Computed values

[Ce(C₄H₂O₄)(H₂O)₈]+ (solvent: water), capped square antiprismatic, doublet, ligand bound by 1 carboxyl O; ligand, in any protonation state: maleate by ωB97M-V/SMD//B3LYP-D4 with no outer waters -> Ce partial atomic charge (IAO) 1.45 e, intrinsic atomic orbital charge on the maleate ligand -1.46 e, mean IAO partial charge on the H₂O ligands 0.13 e, intrinsic atomic orbital (IAO) charge of the most positive hydrogen 0.426 e, Nα − Nβ on Ce 1.01
aqueous [Ce(C3H5O3)(H2O)7]²⁺, tricapped trigonal prismatic, doublet, ligand bound by 1 alcohol OH and 1 carboxyl O, protonated at coordinated alcohol O; ligand, in any protonation state: L-lactate by ωB97M-V/SMD//B3LYP-D4 with no outer waters -> Ce partial atomic charge (IAO) 1.45 e, intrinsic atomic orbital charge on the L-lactate ligand -0.55 e, mean IAO partial charge on the H₂O ligands 0.16 e, intrinsic atomic orbital (IAO) charge of the most positive hydrogen 0.427 e, Nα − Nβ on Ce 1.01